Calculated properties

C14H10FNOS in P-1 by r2SCAN+rVV10 → electron density of states mass 10 m_e, effective density of conduction states at 300 K 8.3e+20 per cm³, distance to the next conduction band 0.29 eV, hole mass 17 m_e, hole density of states mass 12 m_e, effective density of valence states at 300 K 1.1e+21 per cm³
TiMgTeO₆ in P3̄1c by r2SCAN meta-GGA → volume 11.2 Å³ per atom
TcCa₂K₃O₆ in C2/m by r2SCAN meta-GGA → mean Bader charge (K) 0.81 e, mean Bader charge (Ca) 1.55 e, mean Bader charge (Tc) 2.27 e, mean Bader charge (O) -1.30 e
ZnC₂H₆ in P2₁/c by HSE06 hybrid DFT → calculated band gap 5.48 eV
Y5Rh4Cu in P4/mmm by r2SCAN meta-GGA → volume 20.1 Å³ per atom
OsCl₄ in Cmmm by r2SCAN+rVV10 → cohesive energy with spin-orbit coupling 3.36 eV/atom
ScHTe in P6̄m2 by r2SCAN meta-GGA → mean electron effective mass 0.59 electron masses
Cu₂Pd₃Mn in P3̄m1 by r2SCAN meta-GGA → nearest neighbours (Pd–Cu) 2.58 Å, nearest neighbours (Mn–Pd) 2.61 Å
C₂₀H₁₁N₃ in P1̄ by r2SCAN+rVV10 → energy above hull 233 meV/atom, cohesive energy 5.63 eV/atom, density 1.48 g/cm³
Sc2WB6 in P6/mmm by r2SCAN meta-GGA → field gradient Vzz (B) -0.50 ×10²¹ V/m², field gradient's asymmetry (B) 0.58, quadrupole coupling size (B) 0.489 MHz, highest NQR line (B) 0.258 MHz
Ag₅SbSe₅ in C2/m by r2SCAN meta-GGA → states at the Fermi level 0.37 per eV per atom
AlSe2 in C2/m by r2SCAN+rVV10 → formation energy -0.72 eV per atom
ScZr5Ga3 in P63/mcm by r2SCAN meta-GGA → log moment slope with log volume 1.06, hydrostatic bulk modulus 106 GPa
AgRb₂F₃ in C2/c by r2SCAN meta-GGA → hole mass (along c) 2.8 m_e
IrY₄Ge₃ in Pmm2 by r2SCAN meta-GGA → electrons per atom (filled shells, Y 4d) 2.1, band centre from the Fermi level (filled shells, Y 4d) -2.11 eV, electrons per atom (filled shells, Ir 5d) 8.1, band centre from the Fermi level (filled shells, Ir 5d) -2.50 eV, electrons per atom (filled shells, Ge 4s) 1.3, band centre from the Fermi level (filled shells, Ge 4s) -8.85 eV
SrAs₃F₁₅ in P2₁2₁2₁ by r2SCAN meta-GGA → r2SCAN gap without the coupling 6.28 eV